{"formula": "isolated Ir adatom on Ir(111) with 0.25 ML of Pt substituted into the surface layer", "xc": "GGA-PBEsol", "remark": "not checked against measurements; the added element's arrangement is assumed", "lowest-barrier direction's hop activation energy [eV]": 0.920}
{"formula": "isolated Ru adatom on Ru(0001) with 0.25 ML of Ta substituted into the surface layer", "xc": "RPBE", "remark": "not checked against measurements; functionals disagree on its spin; the added element's arrangement is assumed", "lowest-barrier direction's hop activation energy [eV]": 0.469}
{"formula": "single Al adatom on monolayer MoS2 under 1.5% of biaxial tension", "xc": "HSE06//r²SCAN+rVV10", "remark": "the same calculation in r2SCAN+rVV10 missed its lab check on barriers; the program warned about an electronic state; may depend on the cell and k-mesh", "lowest-barrier direction's hop activation energy [eV]": 0.250}
{"formula": "a single Cu adatom on Cu(110)", "xc": "r²SCAN+rVV10", "remark": "this method missed its lab check on barriers", "lowest-barrier direction's hop activation energy [eV]": 0.313, "second-lowest directional hopping barrier for surface diffusion [eV]": 1.347, "adatom–substrate atom exchange barrier [eV]": 0.377}
{"formula": "single adatom of Cu on Ta(110) with one quarter of its top-layer sites taken by Pb", "xc": "RPBE", "remark": "not checked against measurements; the added element's arrangement is assumed", "lowest-barrier direction's hop activation energy [eV]": 0.784, "adatom–substrate atom exchange barrier [eV]": 0.735}
{"formula": "a single O adatom on Al(111)", "xc": "r²SCAN+rVV10 in VASP", "remark": "this method missed its lab check on barriers", "lowest-barrier direction's hop activation energy [eV]": 0.897}
{"formula": "a single Ni adatom on Si(100)-(2×1), with one H on each dimer atom", "xc": "GGA-PBEsol", "remark": "the same calculation in r2SCAN+rVV10 missed its lab check on barriers; the adatom is metastable, as it's lower once it enters or rearranges the surface; it lies within the top layers, so is no ordinary adatom", "lowest-barrier direction's hop activation energy [eV]": 1.435, "second-lowest directional hopping barrier for surface diffusion [eV]": 1.843}
{"formula": "a single Cu adatom on W(110) with Ga in a quarter of its top layer", "xc": "RPBE", "remark": "not checked against measurements; the added element's arrangement is assumed", "lowest-barrier direction's hop activation energy [eV]": 0.520, "adatom–substrate atom exchange barrier [eV]": 0.864}